Formula & Space group & System & Functional & Result \\
\hline
orthorhombic mercury zinc selenide HgZn$_3$Se$_4$ & Pmn2$_1$ & point defect P$_\text{Se}$ & the study of a defect (r²SCAN+rVV10, against HSE06's band edges) & ΔH$_f$ of the defect at E$_F$ = E$_{VBM}$ + E$_g$/2 in its most favorable growth limit 1.00 eV \\
tetragonal intermetallic Sc$_2$Ru & I4/mmm & - & DFT (r2SCAN) & E$_{form}$ -0.5 eV/atom \\
α′-FeCo(210) surface & - & - & DFT (r2SCAN) & work function 4.3 eV \\
Ba2Ta2O7 & Cmcm & - & hybrid DFT (HSE06) & calculated min. direct gap 4.42 eV; calculated E$_g$ (with SOC) 4.35 eV \\